Computed values

According to a mean-field microkinetic model on r2SCAN+rVV10//rev-vdW-DF2 (worse than guessing on published processes), thermal ALD of Ni2Si on Ni-terminated δ-Ni2Si(100) (axes b < a < c) from Ni(CH2CHCH2)Cp, then SiH2Cl2 (doses: 10 Pa for 2 s then 100 Pa for 10 s, with 5 s purges) (remark: this model missed its lab check; growth from the precursor alone may be false; the precursor already loosens a ligand as it lands; the model has no sink for the precursor's carbon, so any that stays limits growth; some by-products' volatility is assumed; self-limited growth, off the film's composition, with solid SiC favoured) has a net growth per cycle of nickel at a deposition temperature of 400 °C of 1.5 atoms/nm² and a net growth per cycle of silicon at a deposition temperature of 400 °C of 3.1 atoms/nm².
According to a mean-field microkinetic model on rev-vdW-DF2 (worse than guessing on published processes), thermal ALD of NiSi on Ni/Si-terminated NiSi(111) from Ni(iPr-amd)2, then Si3H8 (doses: 10 Pa for 2 s then 100 Pa for 10 s, with 5 s purges, iPr-amd: N,N'-diisopropylacetamidinate) (remark: this model missed its lab check; growth from the precursor alone may be false; the precursor already loosens a ligand as it lands; the model has no sink for the precursor's carbon, so any that stays limits growth; no growth of NiSi, with solid C favoured; that may be false, as this functional puts deposition too far uphill) has a net growth per cycle of nickel at a deposition temperature of 200 °C of 0.00 atoms/nm², a net growth per cycle of silicon at a deposition temperature of 200 °C of 0.00 atoms/nm², a net growth per cycle of nickel at a deposition temperature of 400 °C of 0.00 atoms/nm² and a net growth per cycle of silicon at a deposition temperature of 400 °C of 0.00 atoms/nm².
At the a mean-field microkinetic model on rev-vdW-DF2 (worse than guessing on published processes) level, thermal ALD of NiSi2 on Si-terminated NiSi2(111) from Ni(tmeda)Cl2, then Si2H6 (doses: 10 Pa for 2 s then 100 Pa for 10 s, with 5 s purges, tmeda: tetramethylethylenediamine) (remark: this model missed its lab check; growth from the precursor alone may be false; the model has no sink for the precursor's carbon, so any that stays limits growth; some by-products' volatility is assumed; saturation is unsure, as dense layers rebuild the surface; no growth of NiSi2; that may be false, as this functional puts deposition too far uphill; not yet steady) shows a net growth per cycle of nickel at a deposition temperature of 100 °C of 0.0060 atoms/nm² and a net growth per cycle of silicon at a deposition temperature of 100 °C of 0.00 atoms/nm².